DFT results

tantalum niobium tungsten sulfide (TaNbW2S8), nanosheet by r2SCAN (remark: doubtful: it includes the strain energy of another functional's geometry) => enthalpy of mixing from the two-dimensional end members NbWS4 and TaWS4 of the same structure type -0.447 meV atom⁻¹